According to ωB97M-V/C-PCM//B3LYP-D4, the H3O⁺-assisted cleavage of the Si–N bond of Si(NHSiH3)2(NH2)-NH2 (a Si3N4 model cluster) by HF in water (3 further explicit waters, etchant at 1 mol/L, its parts already together, associative path) (remark: this method missed its lab check; in ωB97M-V/SMD it lies below a neighboring minimum, so is no barrier from that side) has a G(TS2, 2 H transfers) − G(separated reactants) at 25 °C of -58.3 kJ/mol. At the r²SCAN-D4/SMD//B3LYP-D4 level, the aqueous cleavage of the Si-N bond of Si(OH)2-NH in the ring Si(OH)2NH(SiH2NH) (a cluster model of silicon nitride) by water (3 further explicit waters, in pure water, associative path) (remark: this method missed its lab check; in ωB97M-V/SMD it lies below a neighboring minimum, so is no barrier from that side) shows a Gibbs energy change from the separated reactants to transition state 2 (Si–N bond scission accompanied by 3 hydrogen transfers) at 25 °C of 19.8 kJ/mol. At the LC-ωPBE-D3(BJ)/SMD//B3LYP-D4 level, the aqueous cleavage of the Si-O bond of Si((CH2)3NH2)(OH)2-OSiH3 (a cluster model of a low-k film or a silane's monolayer) by water (3 further explicit waters, in pure water, associative path) (remark: this method missed its lab check; in ωB97M-V/SMD it lies below a neighboring minimum, so is no barrier from that side) shows a Gibbs free energy of the second transition state (H transfer) relative to the separated reactants at 25 °C of 61.6 kJ/mol. At the ωB97M-V/C-PCM//B3LYP-D4 level, Si–N bond cleavage in Si(NH2)3-N(CH3)SiH3 (a cluster model of SiCN) by HF2⁻ in aqueous solution (3 further explicit waters, etchant at 1 mol/L, associative path) (remark: this method missed its lab check; in ωB97M-V/SMD it lies below a neighboring minimum, so is no barrier from that side) shows a Gibbs free energy of the second transition state (H transfer) relative to the separated reactants at 25 °C of 58.2 kJ/mol and a Gibbs free energy of TS3 (H transfer) relative to the separated reactants at 25 °C of 58.9 kJ/mol.